Simulation summary

According to mTASK, Bi2GeN2O2 (P-3m1, #164) has an electron effective mass of 0.45 m_e.

At the r2SCAN level, LiZrCoSi (F-43m, #216) shows an electron effective mass of 1.86 m_e.